Computed values

At the RPBE//rev-vdW-DF2 level, the reaction MoHCp(CO)3* + O* → MoH(cyclo[CCHCHCHCH])(CO)3* + OH* on Mo(110) (remark: this method puts whole depositions too far uphill) shows a surface reaction energy ΔE, each adsorbate in its own cell of 1.31 eV.
At the RPBE//rev-vdW-DF2 level, O2 dissociation (O2* → 2 O*) on Ru(0001) with 2.5 preadsorbed acac ligands per nm² (1.59 nm² cell, acac: acetylacetonate) (remark: not checked against measurements; an adsorbed state may be short-lived) shows a surface reaction energy ΔE, each adsorbate in its own cell of -3.85 eV.
At the optB88-vdW//r2SCAN+rVV10 level, the reaction EtOH → C2H5O* + H* (by C-H scission, on the surface's metal atoms; EtOH = ethanol) on clean TiN (100) facet (1.16 nm² periodic slab model) (remark: not checked against measurements) shows a reaction energy with the products still adsorbed, referenced to the separated reactants of -0.20 eV.
At the optB88-vdW//rev-vdW-DF2 level, the reaction Ni(cyclo[C(CHCH3)CHCHCHCH])(EtCp)* → Ni(EtCp)* + cyclo[C(CHCH3)CHCHCHCH]* on Ni-terminated δ-Ni2Si(100) (axes b < a < c) (remark: this method puts whole depositions too far uphill) shows a surface reaction energy ΔE, each adsorbate in its own cell of -0.23 eV.
At the RPBE//rev-vdW-DF2 level, the reaction N2* → 2 N* on Si-terminated hexagonal MoSi2(10-11) (remark: not checked against measurements; the surface itself rearranges) shows a surface reaction energy ΔE, each adsorbate in its own cell of -0.69 eV.
At the optB88-vdW//rev-vdW-DF2 level, the reaction NH* + O* → OH* + N* on Si-terminated tetragonal WSi2(112) (remark: not checked against measurements; the surface itself rearranges) shows a surface reaction energy ΔE, each adsorbate in its own cell of 0.02 eV.
At the optB88-vdW//rev-vdW-DF2 level, CH3C(CH2)OH* dissociation to CH3C(CH)OH* + H* at the (111) surface of iridium (remark: not checked against measurements) shows a surface reaction energy ΔE, each adsorbate in its own cell of 0.04 eV.
According to optB88-vdW//r2SCAN+rVV10, the reaction [C2H3O2]* + Ru(tmm)(CO)3 → [C2H3O2]Ru(tmm)(CO)2* + CO (Ru(tmm)(CO)3 = tricarbonyl(trimethylenemethane)ruthenium) at a full inhibitor layer of acetic acid (bound by AcOH + OH* → C2H3O2* + H2O; 5.4 per nm²) on a-Al2O3 (7.2 OH/nm²) (1.11 nm² periodic slab model) (remark: not checked against measurements; one patch of a glass that a learned potential made; the reference layer relaxed to a lower form; the slab has a lower form) has a reaction energy with the products still adsorbed, referenced to the separated reactants of 0.43 eV and an E(separated products) − E(separated reactants) of 0.64 eV.
According to HSE06-D3(BJ)//r2SCAN+rVV10, the reaction Ru(C6H6)(chd) → Ru(C6H6)* + chd (Ru(C6H6)(chd) = (benzene)(1,3-cyclohexadiene)ruthenium) at a full inhibitor layer of (dimethylamino)trimethylsilane (bound by SiMe3(NMe2) + H* → SiC3H9* + C2H7N; 2.8 per nm²), less one molecule per cell, on a-SiO2 (4.1 OH/nm²) (1.45 nm² periodic slab model) (remark: not checked against measurements; one patch of a glass that a learned potential made; the slab has a lower form) has an E(separated products) − E(separated reactants) of 3.05 eV.
According to r2SCAN+rVV10, the reaction GeH4 → GeH3* + H* (with the H going to the surface's O) on a-HfO2 (6.7 OH/nm²) (1.19 nm² periodic slab model) (remark: not checked against measurements; one patch of a glass that a learned potential made; other bonds change too) has a reaction energy with the products still adsorbed, referenced to the separated reactants of 0.33 eV.
At the r2SCAN+rVV10//rev-vdW-DF2 level, the reaction CH2CH(a) → CH2C(a) + H(a) on PtSi(011), Si termination, b < a < c axis convention (remark: not checked against measurements; the surface itself rearranges) shows a surface reaction energy ΔE, each adsorbate in its own cell of 0.73 eV.
According to r2SCAN+rVV10//rev-vdW-DF2, CH2C* dissociation to CHC* + H* at the (111) surface of rhodium (remark: not checked against measurements; the slab's lower magnetic state isn't used) has a surface reaction energy ΔE, each adsorbate in its own cell of 0.25 eV.
At the RPBE//rev-vdW-DF2 level, CHCHCHCCH* dissociation to CHCHCHC* and CH* on the mixed Ni/Si termination of NiSi(010) (b < a < c setting) (remark: not checked against measurements; the surface itself rearranges) shows a surface reaction energy ΔE, each adsorbate in its own cell of -0.29 eV.
At the r2SCAN+rVV10//rev-vdW-DF2 level, *Al(N(CH3)2)(acac) → *Al(acac) + *N(CH3)2 over IrAl(110) (Al/Ir termination, acac = acetylacetonate) (acac: acetylacetonate) (remark: this method puts whole depositions too far uphill) shows a surface reaction energy ΔE, each adsorbate in its own cell of 0.43 eV.
According to r2SCAN+rVV10, the reaction P=O + NH3 → P(NH2)-OH of one molecule with one P=O bond in BPSG (Si28B6P4O75 model, Si:B:P = 14:3:2) (one typical site, bond length 1.45 Å, first shell of attacked P: O at 1.45, 1.56, 1.57, 1.58 Å, first shell of double-bonded O: 1 P) (remark: this method missed its lab check on reaction energies; the glass is a bond-switching model) has a product-state energy with the free molecule plus empty glass as the zero of energy (negative = more stable) of 0.56 eV.
At the r2SCAN+rVV10//rev-vdW-DF2 level, the reaction Ni(iPr-amd)* → Ni(CH3CH(CH3)NC(CH3)NC(CH3)CH3)* + H* on Al/Ni-terminated NiAl(110) (iPr-amd: N,N'-diisopropylacetamidinate) (remark: this method puts whole depositions too far uphill) shows a surface reaction energy ΔE, each adsorbate in its own cell of 0.31 eV.